Calculated properties

Compound	Space group	Case	Method	Result
Cs2AuCl	Cmcm	197Au Mössbauer spectrum	r2SCAN+rVV10	quadrupole splitting (QS) at the Au site 2.02 mm/s; electric field gradient Vzz at Au 18.5 ×10²¹ V/m²; EFG asymmetry (Au) 0.41
K2U2O7	P21/c	-	r2SCAN with spin–orbit coupling	S (undoped, 900 K) -48 μV K⁻¹
Mn2RhAu	Pmmm	-	r2SCAN with spin–orbit coupling	orbital moment of Mn for c-axis magnetisation 0.006 μB; Mn orbital moment for magnetization along the b axis 0.011 μB
ZnMnAlS4	Imma	-	r2SCAN meta-GGA	elastic constant C66 5.9 GPa